First-principles data

We ran r2SCAN ΔSCF on a hydroxyl's O at interstitial H (charge +1) in amorphous In-Ga oxide (In:Ga = 3:1) (remark: a learned potential made the glass; some sites aren't minima in HSE06; some sites include a lasting rearrangement of the glass) and found that its 1σ scatter in ΔEB(O 1s) over 33 sites is 0.38 eV.